Computed values

## Li4PbGeO6 (C2)
r²SCAN results
electron density of states mass: 0.56 m_e
effective density of conduction states at 300 K: 1.1e+19 per cm³
distance to the next conduction band: 3.36 eV
hole mass: 2.1 m_e
hole density of states mass: 3.8 m_e
effective density of valence states at 300 K: 1.9e+20 per cm³

## Sc5PSe4 (I4/m)
r²SCAN results
shear modulus: 50.0 GPa
Young's modulus: 125 GPa
Poisson ratio: 0.25
density: 4.71 g/cm³
hydrostatic bulk modulus: 83.5 GPa
universal anisotropy index: 0.52

## In2BeI4 (P21)
r2SCAN+rVV10 results
field gradient Vzz (Be): 0.022 ×10²¹ V/m²
field gradient's asymmetry (Be): 0.65
quadrupole coupling size (Be): 0.028 MHz
highest NQR line (Be): 0.015 MHz

## RuK4H6 (R-3c)
r²SCAN results
formation energy: -0.29 eV per atom

## Zn3Mn2Sc4C3 (C2/c)
r²SCAN results
nearest neighbours (Mn–C): 2.01 Å
nearest neighbours (Sc–C): 2.25 Å
nearest neighbours (Zn–Zn): 2.48 Å

## Zn5RuZr6 (Cmmm)
r²SCAN results
nearest neighbours (Zr–Ru): 2.83 Å
nearest neighbours (Zr–Zn): 2.85 Å

## Bi2In3Mg8 (Cmmm)
r²SCAN results
states at Fermi level with spin-orbit coupling: 0.32 per eV per atom

## RbIn2Sn2Br7 (Imm2)
r2SCAN+rVV10 shifted to the HSE06 gap results
calculated onset above band gap: 0.00 eV
onset of direct absorption at 10 per μm: 2.29 eV
direct absorption at 589 nm: 5.6 per μm
efficiency of an ideal solar cell 0.5 μm thick by direct absorption: 24.1 %